Computed values

## tetragonal SrMoMnP2 (No. 119)
r²SCAN results
local magnetic moment on Sr: -0.03 μ_B
local magnetic moment on Mn: 3.20 μ_B
local magnetic moment on P: -0.04 μ_B